DFT results

Calculations on Y₄Zr₄Bi₃Sb (Amm2) with r²SCAN yield a D_calc of 7.738 g/cc, a mean nearest-neighbor separation of 3.099 Å, a unit-cell edge length a of 6.108 Å, a lattice constant b of 6.109 Å, a lattice constant c of 16.90 Å and a mean Sb–neighbor distance (9 nearest neighbors) of 3.122 Å.

Calculations on the (110) surface of Y2SiS (I41/amd) (9.9 Å film) with optB88-vdW (remark: doubtful: it includes the strain energy of another functional's geometry) yield a surface energy per unit area of 1.6 J/m^2.